HSE06 on r²SCAN geometries run on melt-quenched amorphous InGaZnO4 (quench rate 270 K/ps), Zn atom (bonded to 4 O; 3.84 Å from the defect) at an O vacancy holding two H (charge 0; as two H on metals; the missing O was bonded to 2 In and 2 Ga; nearest metals Ga at 1.8 Å, In at 2.1 Å, Ga at 2.4 Å, In at 2.5 Å and In at 3.6 Å) (remark: such values missed their lab check; a learned potential made the glass) finished: ⁶⁷Zn quadrupole coupling constant (C_Q) = -20.0 MHz